Calculated properties

r2SCAN gives a neutral Sn vacancy (10-fold site) in Y3NiSn5 (P31m) (27-atom cell) (remark: doubtful: the cells may differ in a second way, such as a distortion that only some of them made, so their differences needn't come from the stated change) a greatest distance moved by any host atom of 0.416 Å. PBEsol predicts that tetragonal Au₄MnHf (P4/mmm, tetragonal) has a V/N of 17 Å³ per atom.